First-principles data

Compound  Symmetry  Theory  Remark  Result
Na2MgSnSe4  I-4  rMGGAC  -  harmonic average of the effective mass of holes over crystal directions 0.764 m0
BaSrLa4Mg2O10  I422  TASK  doubtful  harmonic average of the effective mass of holes over crystal directions 1.139 m0
Be$_2$Cd$_3$Te$_5$  I-4m2, #119  PBEsol  -  harmonic average of the effective mass of holes over crystal directions 0.223 m0; polycrystalline shear modulus in the Voigt-Reuss-Hill approximation 19.85 GPa; VRH Young's modulus 52.31 GPa; single-crystal elastic constant C11 76.84 GPa; single-crystal elastic constant C12 24.33 GPa
ScBa$_2$TaO$_6$  Amm2, #38  PBEsol  doubtful  harmonic average of the effective mass of holes over crystal directions 1.639 m0
Cd$_2$Hg$_2$STe$_3$  P3m1, #156  HSE06  doubtful: the gap is so narrow that the bands may be inverted  harmonic average of the effective mass of holes over crystal directions 0.101 m0
LiGaC  F-43m, #216  r2SCAN  -  harmonic average of the effective mass of holes over crystal directions 0.277 m0
Al$_2$AsSb  R3m, #160  r2SCAN  -  harmonic average of the effective mass of holes over crystal directions 0.226 m0; polycrystalline shear modulus in the Voigt-Reuss-Hill approximation 37.44 GPa; VRH Young's modulus 93.93 GPa; single-crystal elastic constant C11 119.0 GPa; single-crystal elastic constant C12 37.89 GPa
BeCd$_3$STe$_3$  R3m, #160  TM  -  harmonic average of the effective mass of holes over crystal directions 0.255 m0
MgZnSeTe  R3m, #160  r2SCAN  -  harmonic average of the effective mass of holes over crystal directions 0.294 m0
Fr$_2$Na$_2$TeSe  Imma, #74  PBEsol  -  harmonic average of the effective mass of holes over crystal directions 0.880 m0; polycrystalline shear modulus in the Voigt-Reuss-Hill approximation 8.25 GPa; VRH Young's modulus 21.37 GPa; highest Γ-point phonon frequency of the simulation cell 187.8 cm-1; formation energy referenced to the P4/nmm phases of FrNaTe and FrNaSe 9.964 meV per atom; ν$_H$ 0.295
Au$_5$BiF$_8$  C2/m, #12  PBEsol  doubtful  harmonic average of the effective mass of holes over crystal directions 0.884 m0
MgTlSbCl$_6$  P312, #149  r2SCAN  -  harmonic average of the effective mass of holes over crystal directions 2.012 m0
Cd$_2$As$_3$P  C2, #5  PBEsol  doubtful  harmonic average of the effective mass of holes over crystal directions 0.181 m0
SrSe3  P-421m  r2SCAN  -  harmonic average of the effective mass of holes over crystal directions 1.231 m0
Ag$_2$ZnI$_4$  P-42m, #111  r2SCAN  -  harmonic average of the effective mass of holes over crystal directions 0.617 m0
AlVO$_4$  Cmcm, #63  PBEsol  -  harmonic average of the effective mass of holes over crystal directions 1.876 m0; polycrystalline shear modulus in the Voigt-Reuss-Hill approximation 70.25 GPa; VRH Young's modulus 174.7 GPa; ν$_H$ 0.243; longitudinal acoustic velocity (polycrystalline average) 7.545 km/s
Pb$_3$ZnSTe$_3$  Amm2, #38  r2SCAN+rVV10+SOC  -  harmonic average of the effective mass of holes over crystal directions 0.439 m0
Al$_2$SiS  I-42d, #122  TASK  -  harmonic average of the effective mass of holes over crystal directions 0.602 m0
ZnSeO4  I41/a  rVV10  doubtful  harmonic average of the effective mass of holes over crystal directions 3.043 m0
YInGa$_2$N$_4$  P3m1, #156  PBEsol  -  harmonic average of the effective mass of holes over crystal directions 0.661 m0; polycrystalline shear modulus in the Voigt-Reuss-Hill approximation 39.63 GPa; VRH Young's modulus 108.8 GPa; single-crystal elastic constant C11 224.1 GPa; single-crystal elastic constant C12 95.18 GPa
Na2RaSiS4  I-42m  r2SCAN  -  harmonic average of the effective mass of holes over crystal directions 1.354 m0
Rb$_2$CdZn$_2$O$_4$  C2/m, #12  TPSS  doubtful  harmonic average of the effective mass of holes over crystal directions 1.606 m0
Po3TeSe8  C2  r2SCAN  -  harmonic average of the effective mass of holes over crystal directions 0.273 m0
CrAlF$_6$  R-3, #148  PBEsol+U  -  harmonic average of the effective mass of holes over crystal directions 3.506 m0; largest atomic spin magnetic moment 2.850 μB
LaLuO$_3$  Pmn2$_1$, #31  r2SCAN+D3(BJ)-ATM  -  harmonic average of the effective mass of holes over crystal directions 3.345 m0; highest Γ-point phonon frequency of the simulation cell 602.2 cm-1
AgAl$_2$Te$_3$I  Cm, #8  PBEsol  -  harmonic average of the effective mass of holes over crystal directions 0.580 m0
Ba3BeN2O  P4/mmm  SCAN  doubtful  harmonic average of the effective mass of holes over crystal directions 0.899 m0
MgCd2AsClI2  #6  r2SCAN+D3(BJ)  doubtful  harmonic average of the effective mass of holes over crystal directions 0.385 m0
Li$_2$BeSnS$_4$  I-4, #82  PBEsol  -  harmonic average of the effective mass of holes over crystal directions 0.639 m0; polycrystalline shear modulus in the Voigt-Reuss-Hill approximation 21.77 GPa; VRH Young's modulus 56.46 GPa; single-crystal elastic constant C11 66.33 GPa; single-crystal elastic constant C12 29.66 GPa
AlInSi$_2$S$_6$  Cm, #8  r2SCAN+D3(BJ)  -  harmonic average of the effective mass of holes over crystal directions 1.050 m0; highest Γ-point phonon frequency of the simulation cell 587.2 cm-1
CaGaAsO  P6$_3$mc, #186  LDA  -  harmonic average of the effective mass of holes over crystal directions 0.198 m0
SrCaAsCl  R3m, #160  PBEsol  -  harmonic average of the effective mass of holes over crystal directions 0.566 m0; polycrystalline shear modulus in the Voigt-Reuss-Hill approximation 17.38 GPa; VRH Young's modulus 44.26 GPa; single-crystal elastic constant C11 65.42 GPa; single-crystal elastic constant C12 24.20 GPa